1. InGaAs<sub>2</sub>(001) (P-4m2) [zincblende (100)]/InP(100) (F-43m) junction, lattice match 2: r2SCAN+rVV10 work of separation 2.09 J/m², shortest distance across 2.55 Å, interface dipole -0.0850 eV
2. LaCuOS(102) (P4/nmm)/LaCuOSe(102) (P4/nmm) junction: r2SCAN+rVV10 work of separation 1.67 J/m², shortest distance across 2.34 Å, interface dipole -0.279 eV
3. P63mc BeO(0001)A on R-3m NaRhO2(0001): r2SCAN+rVV10 work of separation 1.23 J/m², shortest distance across 1.86 Å, interface dipole 0.768 eV
4. CuBSe<sub>2</sub>(101) (I-42d)/BaSrTi<sub>2</sub>O<sub>6</sub>(100) (I4mm) [perovskite (110)] junction: r2SCAN+rVV10 work of separation 0.633 J/m², shortest distance across 1.36 Å, interface dipole 1.26 eV
5. P42/mnm IrO2(100) on P-62m NaO(10-10): r2SCAN+rVV10 (remark: this method failed a lab check: work of separation) work of separation 1.89 J/m²
6. TiC(100) (Fm-3m)/Cu<sub>3</sub>Ge(001) (Pmmn) junction: r2SCAN+rVV10 work of separation 2.09 J/m², shortest distance across 1.94 Å, contact potential 0.0163 eV
7. BaF<sub>2</sub>(111) (Fm-3m)/Sb<sub>2</sub>S<sub>3</sub>(100) (Pnma) junction: r2SCAN+rVV10 work of separation 0.258 J/m², shortest distance across 2.45 Å, interface dipole -0.372 eV
8. Mo(110) on Mo2N(001) (anti-anatase structure): r2SCAN+rVV10 work of separation 4.32 J/m², work of adhesion (at most twice the metal's surface energy) 4.32 J/m², contact angle 73.7 degrees, spacing 2.17 Å
9. NiTe<sub>2</sub>(0001) (P-3m1)/SnO<sub>2</sub>(100) (P4<sub>2</sub>/mnm) junction: r2SCAN+rVV10 (remark: this method failed a lab check: work of separation) work of separation 0.473 J/m²
10. V(110) on La2O3(0001) (A-type sesquioxide structure): r2SCAN+rVV10 (remark: this method failed a lab check: a work of adhesion's change between two substrates) work of separation 1.99 J/m², work of adhesion (at most twice the metal's surface energy) 1.99 J/m², contact angle 109 degrees
11. Se(10-10) (P3<sub>1</sub>21)/As<sub>2</sub>O<sub>5</sub>(110) (P2<sub>1</sub>2<sub>1</sub>2<sub>1</sub>) junction, lattice match 2: r2SCAN+rVV10 work of separation 0.357 J/m², shortest distance across 1.64 Å, interface dipole -1.85 eV
12. orthorhombic perovskite LaCrO₃(100) with an orthorhombic LaGaO₃(100) overlayer: r2SCAN+rVV10 work of separation 3.42 J/m², shortest distance across 1.97 Å, interface dipole 0.272 eV